{"compound": "the reaction BH2N(C(CH3)(NCH3))(CH3)* → Me-amd* + BH2* on Ru(10-11)", "system": "Me-amd: N,N'-dimethylacetamidinate", "method": "harmonic transition-state theory on rev-vdW-DF2", "remark": "this method missed its lab check on barriers", "log10 of the rate constant of the forward reaction in s⁻¹ at 200 °C": 2.2, "log10 of the rate constant of the forward reaction in s⁻¹ at 300 °C": 4.2, "log10 of the rate constant of the forward reaction in s⁻¹ at 400 °C": 5.6, "log10 of the reverse rate constant in s⁻¹ at 300 °C, per site at unit coverages": 2.8, "log10 of the reactive sticking probability at 300 °C": 0.0}
{"compound": "F* + HI* → I* + HF* on Mo(110)", "method": "harmonic transition-state theory on rev-vdW-DF2", "remark": "this method missed its lab check on barriers", "log10 of the forward rate constant in site⁻¹ s⁻¹ at 200 °C and unit coverages": 12.3, "log10 of the forward rate constant in site⁻¹ s⁻¹ at 300 °C and unit coverages": 12.4, "log10 of the forward rate constant in site⁻¹ s⁻¹ at 400 °C and unit coverages": 12.4, "log10 of the reverse rate constant in s⁻¹ at 300 °C, per site at unit coverages": 5.3}
{"compound": "acac* + O* → CH3C(O)CHC(CH2)O* + OH* on the Rh(211) surface", "system": "acac: acetylacetonate", "method": "harmonic transition-state theory on optB88-vdW//rev-vdW-DF2", "remark": "the same calculation in rev-vdW-DF2 missed its lab check on barriers; a lower path, on which other bonds change too, may exist; the barrier may be too low, as DFT didn't follow the whole path", "log10 of the forward rate constant in site⁻¹ s⁻¹ at 200 °C and unit coverages": 2.7, "log10 of the forward rate constant in site⁻¹ s⁻¹ at 300 °C and unit coverages": 4.2, "log10 of the forward rate constant in site⁻¹ s⁻¹ at 400 °C and unit coverages": 5.2, "log10 of the reverse rate constant in s⁻¹ at 300 °C, per site at unit coverages": 2.5}
{"compound": "TiF2* + H* -> TiF* + HF* step on the Si-terminated C54-TiSi2(111) slab", "method": "harmonic transition-state theory on optB88-vdW//rev-vdW-DF2", "remark": "the same calculation in rev-vdW-DF2 missed its lab check on barriers; the saddle is only one stage's, and another may be higher; DFT didn't follow the whole path", "log10 of the forward rate constant in site⁻¹ s⁻¹ at 200 °C and unit coverages": -1.4, "log10 of the forward rate constant in site⁻¹ s⁻¹ at 300 °C and unit coverages": 1.1, "log10 of the forward rate constant in site⁻¹ s⁻¹ at 400 °C and unit coverages": 2.9, "log10 of the reverse rate constant in s⁻¹ at 300 °C, per site at unit coverages": 11.4}
{"compound": "elementary step cyclo[CH(SiI2)CHCHCHCH]* → cyclo[CH(SiI)CHCHCHCH]* + I* over Si-terminated MoSi2(112) (tetragonal phase)", "method": "harmonic transition-state theory on RPBE//rev-vdW-DF2", "remark": "the surface itself rearranges", "log10 of the rate constant of the forward reaction in s⁻¹ at 200 °C": 7.9, "log10 of the rate constant of the forward reaction in s⁻¹ at 300 °C": 8.7, "log10 of the rate constant of the forward reaction in s⁻¹ at 400 °C": 9.2, "log10 of the reverse rate constant in s⁻¹ at 300 °C, per site at unit coverages": 3.1}
{"compound": "the reaction Ir(EtCp)(cod)* → Ir(cyclo[C(CHCH3)CHCHCHCH])(cod)* + H* on Ir(111)", "system": "cod: 1,5-cyclooctadiene", "method": "harmonic transition-state theory on RPBE//rev-vdW-DF2", "remark": "the reactant is unbound in this method, so this means little", "log10 of the rate constant of the forward reaction in s⁻¹ at 200 °C": 2.7, "log10 of the rate constant of the forward reaction in s⁻¹ at 300 °C": 4.4, "log10 of the rate constant of the forward reaction in s⁻¹ at 400 °C": 5.7}
{"compound": "reaction Ru(cyclo[C(CHCH3)CHCHCHCH])* → Ru* + cyclo[C(CHCH3)CHCHCHCH]* on Ru/Si-terminated CsCl-type RuSi(110)", "method": "harmonic transition-state theory on RPBE//rev-vdW-DF2", "log10 of the rate constant of the forward reaction in s⁻¹ at 200 °C": -9.7, "log10 of the rate constant of the forward reaction in s⁻¹ at 300 °C": -5.7, "log10 of the rate constant of the forward reaction in s⁻¹ at 400 °C": -2.9, "log10 of the reverse rate constant in s⁻¹ at 300 °C, per site at unit coverages": 6.5}
{"compound": "reaction Ta((CH3)3CNH)(NH3)* → Ta((CH3)3CNH2)(NH2)* on N-terminated ε-TaN(10-11)", "method": "harmonic transition-state theory on optB88-vdW//rev-vdW-DF2", "remark": "the same calculation in rev-vdW-DF2 missed its lab check on barriers", "log10 of the rate constant of the forward reaction in s⁻¹ at 200 °C": 2.2, "log10 of the rate constant of the forward reaction in s⁻¹ at 300 °C": 4.1, "log10 of the rate constant of the forward reaction in s⁻¹ at 400 °C": 5.3, "log10 of the reverse rate constant in s⁻¹ at 300 °C": 4.1}